compound & case & theory & remark & out-of-plane electric field E_film (negative if opposed to the polarization P) [MV/cm] \\
\hline
shorted capacitor of wurtzite Al0.67Sc0.33N (0001) on Mo(110) and under Ru(0001) & 8 cation planes thick, ordered alloy with zigzag chains of the rarer cation, bcc Mo and hcp Ru strained to fit the film, abrupt single-domain model, polarized away from the top interface & TASK on r2SCAN+rVV10 geometries & not checked against measurements & -1.4 \\
ferroelectric orthorhombic (Pca2_1) Hf0.5Zr0.5O2(111) sandwiched between short-circuited Ir(111) electrodes & 6 cation planes thick, ordered alloy, fcc Ir strained to fit the film, abrupt single-domain model, polarization counted from cubic fluorite, with 1/2 H added for each outermost cation at its top interface, polarized toward the top interface & LDA on r2SCAN+rVV10 geometries & not checked against measurements & -0.6 \\
a shorted capacitor of polar (Pca21) Hf0.5Zr0.5O2 (001) between Ti-ended TiN(111) electrodes & 8 cation planes thick, ordered alloy, rock-salt TiN strained to fit the film, single domain, polarization counted from cubic fluorite, with Si in place of all the outermost cations at its top interface, polarized toward the top interface & RPBE on r2SCAN+rVV10 geometries & not checked against measurements; an interface reacted & -2.2 \\
a shorted capacitor of tetragonal (P4mm) PbZr0.5Ti0.5O3 (001) between Ni(001) electrodes & 16 cation planes thick, ending in (Zr,Ti)O2 below and PbO above, ordered alloy, fcc Ni strained to fit the film, single domain, polarized away from the top interface & PBEsol on r2SCAN+rVV10 geometries & not checked against measurements; an interface reacted; carriers spilled into the film in r2SCAN+rVV10, so barriers and fields reflect a pinned band edge, not the interface & -3.7 \\
short-circuited VN(111)/Ga0.67Sc0.33N(0001)/VN(111) capacitor with a wurtzite film and V-terminated electrodes & 8 cation planes thick, ordered alloy with zigzag chains of the rarer cation, rock-salt VN strained to fit the film, single domain & r2SCAN+rVV10 & not checked against measurements; an interface reacted; rough, as the potential in the film isn't linear & 0.3 \\
ferroelectric orthorhombic (Pca2_1) Hf0.5Zr0.5O2(111) sandwiched between short-circuited Pt(111) electrodes & 6 cation planes thick, ordered alloy, fcc Pt strained to fit the film, abrupt single-domain model, polarization counted from cubic fluorite, with 1 O removed for each outermost cation at its top interface, polarized toward the top interface & RPBE on r2SCAN+rVV10 geometries & not checked against measurements; an electrode reconstructed; the film became polar in the plane at an interface & -5.9 \\
wurtzite Zn0.67Mg0.33O(0001) sandwiched between short-circuited W-terminated WN(0001) electrodes & 8 cation planes thick, ordered alloy with zigzag chains of the rarer cation, NiAs-type WN strained to fit the film, single domain & RPBE on r2SCAN+rVV10 geometries & not checked against measurements; an interface reacted; carriers spilled into the film in r2SCAN+rVV10, so barriers and fields reflect a pinned band edge, not the interface & -0.9 \\
short-circuited TiN(111)/Pca2_1-ZrO2(001)/TiN(111) heterostructure with each electrode terminated by its Ti plane & 8 cation planes thick, rock-salt TiN strained to fit the film, abrupt single-domain model, polarization counted from cubic fluorite, with 1/2 O added and 1/2 H added for each outermost cation at its top interface, polarized away from the top interface & RPBE on r2SCAN+rVV10 geometries & not checked against measurements; a band edge is near the Fermi level in r2SCAN+rVV10, so carriers may spill into the film & -3.0 \\
short-circuited capacitor of tetragonal P4mm KNbO3(001) with Co-terminated CoAl(001) electrodes & 16 cation planes thick, ending in NbO2 below and KO above, CsCl-type CoAl strained to fit the film, abrupt single-domain model, polarized toward the top interface, reached by spontaneous reversal from the opposite polarity & RPBE on r2SCAN+rVV10 geometries & not checked against measurements; sensitive to the k-mesh; carriers spilled into the film in r2SCAN+rVV10, so barriers and fields reflect a pinned band edge, not the interface & -1.7 \\
shorted metal-ferroelectric-metal structure of Pca2_1 Hf0.5Zr0.5O2(001) with W(110) as top and bottom electrodes & 8 cation planes thick, ordered alloy, bcc W strained to fit the film, abrupt single-domain model, polarization counted from cubic fluorite, with Hf in place of all the outermost cations at its top interface, polarized away from the top interface & RPBE on r2SCAN+rVV10 geometries & not checked against measurements & 3.1 \\
ferroelectric orthorhombic (Pca2_1) Hf0.5Zr0.5O2(111) sandwiched between short-circuited Rh(111) electrodes & 6 cation planes thick, ordered alloy, fcc Rh strained to fit the film, abrupt single-domain model, polarization counted from cubic fluorite, with 1 O added for each outermost cation at its top interface, polarized toward the top interface & TASK on r2SCAN+rVV10 geometries & not checked against measurements & 6.2 \\
short-circuited ZrB2(0001)/Pca2_1-HfO2(001)/ZrB2(0001) heterostructure with each electrode terminated by its B plane & 8 cation planes thick, AlB2-type ZrB2 strained to fit the film, abrupt single-domain model, polarization counted from cubic fluorite & r2SCAN+rVV10 & not checked against measurements & 6.6 \\